Q: What does r2SCAN+rVV10+SOC give for Ge$_{2}$LaNi$_{2}$ in I4/mmm, tetragonal?
A: The cell volume per atom is 17.1 Å^3/atom.

Q: What does HSE give for AuCu$_{3}$Sc$_{4}$ in P4/mmm, tetragonal (at the lattice parameters of Sc$_{4}$AuZn$_{3}$)?
A: The calculated VBM–CBM gap is 0.00 eV.

Q: What does r²SCAN give for MoW7 in P4/mmm?
A: The cell volume per atom is 15.9 Å^3/atom.

Task: estimate the SevenNet-0 (machine-learned potential) result for ClO$_{6}$PtRb in P312, trigonal.
Answer: Hill-averaged shear modulus G$_{H}$ 25.70 GPa, isotropic Young's modulus in the Voigt–Reuss–Hill (VRH) scheme 67.71 GPa, C$_{11}$ 153.2 GPa, C$_{12}$ 83.52 GPa, C$_{13}$ 25.85 GPa and C$_{33}$ 63.38 GPa

Task: estimate the r²SCAN result for Cd$_{3}$Hg$_{2}$S$_{8}$Zn$_{3}$ in P3m1, trigonal (-1% (0001) biaxial strain) (remark: without LO-TO splitting).
Answer: highest phonon wavenumber at q = 0 (without LO–TO splitting) 340 1/cm

Q: What does GGA-PBEsol give for O$_{6}$PtSrTe in P312, trigonal?
A: The cell volume per atom is 14.1 Å^3/atom.

Task: estimate the r²SCAN result for YAg4In in F-43m.
Answer: formation energy from the elements -0.26 eV per atom

Q: What does r²SCAN give for AuI$_{2}$Tl in C2/m, monoclinic?
A: The lattice constant a is 9.425 Å, the unit cell dimension b is 6.190 Å, the c is 6.379 Å, the crystal density is 6.443 g/cm³, the mean nearest-neighbor separation is 2.730 Å and the ∠(a, c) of the conventional cell is 114.9 deg.